Q: What does r2SCAN+rVV10 give for a surface Ta atom (bonded to 10 Ta, and to 2 F of the adsorbate; 0.1 Å above the adsorbate-free surface's top heavy atom) beside reacted XeF2 (split into Xe (with no bond to the surface) and 2 × F (on Ta)) on adsorbate-free Ta(110) (adsorbed at an areal density of 0.81/nm²) (remark: other products may be lower)?
A: The shortest bond length Ta-Ta is 2.79 Å, the longest bond length Ta-Ta is 3.33 Å, the shortest bond length Ta-F (to the adsorbate) is 2.19 Å and the longest bond length Ta-F (to the adsorbate) is 2.22 Å.